DFT results

| compound | space group | system | method | remark | result |
|---|---|---|---|---|---|
| TiTe2 | Pa-3 | - | r2SCAN+D3(BJ) | - | D(E) averaged from about 0.4 eV below to about 0.4 eV above EF 0.536 states/eV per atom; spin polarisation near the Fermi level 34.67 %; G_VRH 35.16 GPa; Young's modulus E in the Hill approximation 87.89 GPa; largest local spin magnetic moment μ_spin 1.375 μB; relative energy (octahedral 1T polymorph taken as zero) 234.4 meV per atom |
| Pt2S2SeTe | P1 | P1 order with 50% unlike pairs | rev-vdW-DF2 | - | D(E) averaged from about 0.4 eV below to about 0.4 eV above EF 0.284 states/eV per atom; relative energy taking the Cm atomic ordering with 46% unlike-species pairs as zero 5.286 meV per atom |
| Ta2Mo2S7Te | P3m1 | +1% uniaxial strain along [1-100], other dimensions held | r2SCAN+D3(BJ) | - | D(E) averaged from about 0.4 eV below to about 0.4 eV above EF 0.349 states/eV per atom; ΔE vs. the undeformed cell 1.116 meV per atom; uniaxial stress σ (positive in tension) 2.003 GPa |
| Nb2Mo2S5Se3 | P3m1 | at 3 GPa | TASK | - | D(E) averaged from about 0.4 eV below to about 0.4 eV above EF 0.446 states/eV per atom |
| Ba8Cu3Au3Zn2 | Fmm2 | Fmm2 order with 100% unlike pairs | r2SCAN+SOC | - | D(E) averaged from about 0.4 eV below to about 0.4 eV above EF 0.749 states/eV per atom |
| Ru4CuAl3 | P4/mmm | - | mBEEF | - | D(E) averaged from about 0.4 eV below to about 0.4 eV above EF 0.884 states/eV per atom |
| VTaS4 | P-1 | - | DFT-PBEsol | doubtful: the average over energy may be far from the value at the Fermi level itself, and can even change the other way | D(E) averaged from about 0.4 eV below to about 0.4 eV above EF 0.612 states/eV per atom |
| Ca8Pd5AuZn2 | Fmm2 | Fmm2 order with 33% unlike pairs | mBEEF | - | D(E) averaged from about 0.4 eV below to about 0.4 eV above EF 0.422 states/eV per atom |
| Cu4AlInS6 | Cm | -1% uniaxial strain along [001] | HISS | - | D(E) averaged from about 0.4 eV below to about 0.4 eV above EF 0.379 states/eV per atom; ΔE vs. the undeformed cell 0.422 meV per atom; uniaxial stress σ (positive in tension) -0.682 GPa |
| Nb2Sn3SSe9 | P3m1 | +1.5% biaxial strain in the (0001) plane | rev-vdW-DF2 | - | D(E) averaged from about 0.4 eV below to about 0.4 eV above EF 0.338 states/eV per atom; ΔE vs. the undeformed cell 4.337 meV per atom; ⟨σ∥⟩ (tension positive) 1.897 GPa |
| Zr6Sn3N2 | C2/m | - | DFT-r2SCAN | - | D(E) averaged from about 0.4 eV below to about 0.4 eV above EF 0.576 states/eV per atom |
| La4AgO7 | C2/m | - | WC | - | D(E) averaged from about 0.4 eV below to about 0.4 eV above EF 0.060 states/eV per atom |
| V4NO | I41md | - | optB86b-vdW | - | D(E) averaged from about 0.4 eV below to about 0.4 eV above EF 0.814 states/eV per atom |
| BaPbHfNbO6 | I-4m2 | - | DFT-r2SCAN | doubtful: the average over energy may be far from the value at the Fermi level itself, and can even change the other way | D(E) averaged from about 0.4 eV below to about 0.4 eV above EF 0.322 states/eV per atom |
| SrLaO4 | C2/m | C2/m order with 54% unlike pairs | N12 | - | D(E) averaged from about 0.4 eV below to about 0.4 eV above EF 0.981 states/eV per atom |
| Hf2CoPd9 | P4/mmm | - | DFT-PBEsol | - | D(E) averaged from about 0.4 eV below to about 0.4 eV above EF 0.705 states/eV per atom; spin polarisation near the Fermi level -41.36 %; largest local spin magnetic moment μ_spin 2.123 μB |
| PbSnCuSe3 | P21/m | - | DFT (LDA) | - | D(E) averaged from about 0.4 eV below to about 0.4 eV above EF 0.406 states/eV per atom |
| Sr2Co2In | Immm | spins ferromagnetic | DFT-PBEsol | - | D(E) averaged from about 0.4 eV below to about 0.4 eV above EF 1.037 states/eV per atom; spin polarisation near the Fermi level -36.39 %; largest local spin magnetic moment μ_spin 0.948 μB |
| MgRh4ZnGa2 | I-4m2 | - | SOGGA | - | D(E) averaged from about 0.4 eV below to about 0.4 eV above EF 0.326 states/eV per atom |
| Ti4CdAg | Pmmn | - | DFT (LDA) | - | D(E) averaged from about 0.4 eV below to about 0.4 eV above EF 0.864 states/eV per atom |
| TiTa2NiAl8 | Fmmm | Fmmm order with 100% unlike pairs | DFT-r2SCAN | - | D(E) averaged from about 0.4 eV below to about 0.4 eV above EF 0.393 states/eV per atom; E − E(Pmm2 ordering) 17.01 meV per atom |
| AlGaNAs | Pmm2 | Pmm2 order with 67% unlike pairs | SCAN | - | D(E) averaged from about 0.4 eV below to about 0.4 eV above EF 0.117 states/eV per atom |
| TaNb3Ni8Cu4 | Fmm2 | at 10 GPa | DFT (LDA) | - | D(E) averaged from about 0.4 eV below to about 0.4 eV above EF 0.607 states/eV per atom |
| marcasite RhN2 | - | - | rVV10 | - | D(E) averaged from about 0.4 eV below to about 0.4 eV above EF 0.478 states/eV per atom |